{"compound": "O vacancy close to the GaN(0001)/HfO2 interface", "system": "1.9 Å into the amorphous HfO2 from interface 2, the N face, (000-1), of GaN against HfO2, at a site bonded to 2 Hf", "method": "TASK", "remark": "one site in one model; one charge is only metastable; the glass itself may hold the carrier; the same calculation in HSE06 missed its lab check", "Fermi level position above the GaN VBM where the stable charge state changes between -1 and -2 [eV]": 3.58}
{"compound": "an N vacancy with added S near the interface of SiO2 on the polar faces of GaN", "system": "1.3 Å into the GaN from interface 1, the Ga face, (0001), of GaN against SiO2", "method": "TASK", "remark": "one site in one model; the same calculation in HSE06 missed its lab check", "Fermi level position above the GaN VBM where the stable charge state changes between 0 and -1 [eV]": 2.93}
{"compound": "O vacancy close to the GaN(0001)/Al2SiO5 interface", "system": "2.5 Å into the amorphous Al2SiO5 from interface 2, the N face, (000-1), of GaN against Al2SiO5, at a site bonded to 1 Al + 1 Si", "method": "r2SCAN", "remark": "one site in one model; a metastable level in HSE06; not converged with the cell's size; the same calculation in HSE06 missed its lab check", "Fermi level position above the GaN VBM where the stable charge state changes between +1 and 0 [eV]": 1.55}
{"compound": "C substituting for Ga near the interface of Al2O3 on GaN(0001)", "system": "3.3 Å into the GaN from interface 1, the Ga face, (0001), of GaN against Al2O3", "method": "HISS", "remark": "one site in one model; includes a wider rearrangement of the stack; involves a charge at which the stack's own anions bond to each other; an unsure charge correction; the same calculation in HSE06 missed its lab check", "Fermi level position above the GaN VBM where the stable charge state changes between +4 and +3 [eV]": 0.92, "Fermi level position above the GaN VBM where the stable charge state changes between +3 and +1 [eV]": 1.97}
{"compound": "V_N–H pair near the Si3N4/GaN heterointerface on the polar faces", "system": "1.2 Å into the amorphous Si3N4 from interface 1, the Ga face, (0001), of GaN against Si3N4", "method": "TASK", "remark": "one site in one model; the passivant doesn't stay bonded at the defect; the same calculation in HSE06 missed its lab check", "Fermi level position above the GaN VBM where the stable charge state changes between +2 and 0 [eV]": 1.51}
{"compound": "Mg substituting for Ga near the pseudomorphic Al0.25Ga0.75N/GaN(0001) interface", "system": "3.7 Å into the GaN from interface 1, the Ga face, (0001), of GaN against Al0.25Ga0.75N", "method": "HSE06", "remark": "one site in one model; this method missed its lab check", "Fermi level position above the GaN VBM where the stable charge state changes between 0 and -1 [eV]": 0.08}